Computed values

[HISS] C dangling bond (backed by three Si, a C adatom over a second-layer C) with N in place of the C near the interface of SiO2 on the polar faces of 4H-SiC, 0.4 Å into the amorphous SiO2 from interface 1, the Si face (0001) of 4H-SiC against SiO2 (remark: one site in one model; shallow levels aren't counted; includes a wider rearrangement of the stack): favored charge state with the Fermi energy at the 4H-SiC VBM = 2 e, q at E_F = E_CBM (4H-SiC) = -1 e